According to GGA-PBEsol, CrMn2AuN (P4/mmm, #123) has a volume of 11.8 Å³ per atom.
According to HSE06 hybrid DFT, Hf2ZrO (Cc, #9) has a volume of 17.5 Å³ per atom.